chlorine-terminated m-HfO₂(1̄11) with a Cl surface density of 9.2 nm⁻², top Hf atom (originally bonded to 4 O and 3 Cl) carrying 1 N2H4, 1.31 nm² cell
functional: r²SCAN+rVV10
remark: includes the strain of a crowded layer
Bader charge of the Hf atom: 2.47 e
total Bader charge of the ligands: 0.11 e
outward displacement of the Hf atom: 3.82 Å
length of the Hf atom's shortest bond to the surface: 2.56 Å
number of the Hf atom's remaining bonds to the surface: 2

HfF₄(100) with one added HfF₄ unit, added Hf atom (originally bonded to 6 F) carrying 4 Cl (the surface has 4 F fewer), 1.52 nm² cell
functional: r²SCAN+rVV10
remark: a state may be metastable
Bader charge of the Hf atom: 2.59 e
total Bader charge of the ligands: -2.42 e
outward displacement of the Hf atom: 0.50 Å
length of the Hf atom's shortest bond to the surface: 2.03 Å
number of the Hf atom's remaining bonds to the surface: 2